{"formula": "orthorhombic Cu3Sn", "sg": "#59", "case": "D0a, axes ordered b < c < a, [100] tension with all other stress components relaxed to zero", "xc": "r2SCAN meta-GGA", "volume change at 1% tensile strain [%]": 0.4, "volume change at 2.5% tensile strain [%]": 0.8, "volume change at 5% tensile strain [%]": 1.6, "volume change at 7.5% tensile strain [%]": 2.2, "volume change at 8.8% tensile strain [%]": 2.6, "volume change at 10% tensile strain [%]": 2.8}
{"formula": "ZrN", "sg": "Fm-3m", "case": "under a constant hydrostatic pressure of 8 GPa, in tension along [111], other stresses relaxed, stress and strain counted from the hydrostatic state", "xc": "r2SCAN meta-GGA", "remark": "past the first instability in r2SCAN", "volume change at 37.5% tensile strain [%]": 23.9, "volume change at 40% tensile strain [%]": 25.8, "volume change at 42.5% tensile strain [%]": 27.3, "volume change at 45% tensile strain [%]": 28.8, "volume change at 47.5% tensile strain [%]": 29.7}
{"formula": "cubic NiAl", "sg": "#221", "case": "relaxed shear on the (110) plane in the [001] direction at a fixed hydrostatic pressure of −2 GPa, stress and strain measured from equilibrium at that pressure", "xc": "r2SCAN meta-GGA", "relative volume change at 1.4% shear strain [%]": 0.0, "relative volume change at 3.5% shear strain [%]": 0.1, "relative volume change at 7% shear strain [%]": 0.4, "relative volume change at 10.5% shear strain [%]": 0.9, "relative volume change at 14% shear strain [%]": 1.6, "relative volume change at 17.5% shear strain [%]": 2.4}
{"formula": "tetragonal TiAl", "sg": "#123", "case": "L1_0 structure, uniaxial strain normal to (110), lateral lattice fixed", "xc": "r2SCAN meta-GGA", "remark": "past the first instability in r2SCAN", "volume change at 30% tensile strain [%]": 30.0, "volume change at 33% tensile strain [%]": 33.0, "volume change at 36% tensile strain [%]": 36.0, "volume change at 39% tensile strain [%]": 39.0}
{"formula": "cubic PtAl2", "sg": "#225", "case": "C1 (fluorite) structure, fully relaxed tensile deformation in the [221] direction", "xc": "r2SCAN meta-GGA", "volume change at 1% tensile strain [%]": 0.3, "volume change at 2.5% tensile strain [%]": 0.8, "volume change at 5% tensile strain [%]": 1.6, "volume change at 7.5% tensile strain [%]": 2.3, "volume change at 10% tensile strain [%]": 2.7}
{"formula": "cubic Ni3Si", "sg": "#221", "case": "L1₂, sheared along [11-2] on (111), normal and other shear stresses relaxed", "xc": "r2SCAN meta-GGA", "remark": "past the first instability in r2SCAN", "relative volume change at 21% shear strain [%]": 1.1}
{"formula": "cubic CuI", "sg": "#216", "case": "stretched along [100], otherwise unconstrained", "xc": "r2SCAN meta-GGA", "volume change at 1% tensile strain [%]": 0.2, "volume change at 2.5% tensile strain [%]": 0.5, "volume change at 5% tensile strain [%]": 1.0, "volume change at 7.5% tensile strain [%]": 1.5, "volume change at 10% tensile strain [%]": 2.1, "volume change at 12.5% tensile strain [%]": 2.8}
{"formula": "hexagonal CoSn", "sg": "#191", "case": "CoSn structure, sheared on the (0001) plane in the [-12-10] direction, all other stresses zero", "xc": "r2SCAN meta-GGA", "remark": "run without spin, though a magnetic state lies lower at the highest stress", "relative volume change at 1.4% shear strain [%]": 0.0, "relative volume change at 3.5% shear strain [%]": 0.1, "relative volume change at 7% shear strain [%]": 0.3, "relative volume change at 10.5% shear strain [%]": 0.6, "relative volume change at 14% shear strain [%]": 1.1, "relative volume change at 17.5% shear strain [%]": 1.6}